HISS predicts that Ti3B3N(001) surface (Cmcm) (6.0 Å thick layer) has a density of states within about 0.2 eV of the Fermi energy of 0.285 states/eV per atom.

HISS+SOC predicts that the (100) surface of BaInGa2Ge (C2) (9.7 Å film) (remark: doubtful: it includes the strain energy of another functional's geometry) has a surface energy per unit area of 0.49 J m-2.

OFR2 gives substitutional antimony on the arsenic site in RuAsP (P2/m) (1-in-8 replacement) a calculated electronic gap between occupied and empty levels of 0.167 eV.

SevenNet-l3i5 (machine-learned potential) predicts that WSe3O12 (R-3) has a bulk modulus K of 106 GPa.

DFT (LDA) gives Sn2SrCs2S4 (C2/m) a θ_D from the mean sound velocity of 183.6 K.

DFT (r2SCAN) predicts that V2TaN(001) surface (C2/m) (8.4 Å thick layer) (remark: doubtful) has a WF of 3.68 eV.

DFT (r2SCAN) predicts that substitutional lithium on the sodium site in GaNaO2 (I-42d) (1-in-8 replacement) has a median energy of optical transitions of 10.07 eV.

DFT (PBEsol) gives a slab model of the (001) surface of AuPd8Fe2 (film thickness ~12 Å, plane indexed on the ordered lattice, Ni replacing the outermost Pd atoms) a WF of 4.55 eV.

MACE-MPA-0 (machine-learned potential) gives ZrRb2Cl4Br2 (I4/m) an E_form of -1.99 eV per atom.

HSE06+D3 gives a two-dimensional crystal of GaInSTe (R3m) (2 ML) a cleaving energy of 0.21 J m-2.

PET-MAD-S 1.6 (machine-learned potential) gives a neutral H interstitial in Pb2Sn2SeTe3 (R-3m) (32-atom cell, from the pure elements) a defect formation energy of 1.10 eV.

r2SCAN+D3(BJ)-ATM predicts that Zr3AlC2 MAX phase (P63/mmc) has a density of states within about 0.4 eV of the Fermi energy of 0.275 states/eV per atom.

hybrid DFT (HSE06) predicts that Ga4Co2RuY(10-10) surface (R-3m) (3.5 Å thick layer) (remark: doubtful) has a WF of 3.92 eV.

DFT (PBEsol) gives substitutional hafnium on the barium site in NiBaO3 (P63mc) (1-in-6 replacement) a lattice parameter along the a axis of 5.540 Å, a c-axis length of 4.861 Å, a mean distance between the dopant and its 18 nearest neighbours of 3.002 Å and a relative variation of the volume per atom of -0.265 %.

DFT (r2SCAN) predicts that Hf3Ca2O8 (C2/m) has a lattice parameter along the a axis of 11.30 Å, a cell parameter along the b axis of 6.431 Å, a c-axis length of 5.367 Å, a ρ_calc of 6.779 g/cm3, an average nearest-neighbor distance ⟨d_NN⟩ of 2.099 Å and an angle between the a and c axes of the conventional cell of 111.0 °.

MS2 gives a two-dimensional crystal of VInCGe (remark: doubtful) a WF of 3.90 eV.